Computed values

Crystal; Symmetry; System; Theory; Result
Gd3N2S; P-3m1; 155Gd Mössbauer effect; r²SCAN; mean isomer shift against a source in SmPd3 0.49 mm/s
Tl2YScTe4; P2/m; -; r2SCAN+rVV10; "hole mass (normal to the ab plane) 0.14 m_e; hole mass (along a) 0.27 m_e; hole mass (along b) 0.27 m_e"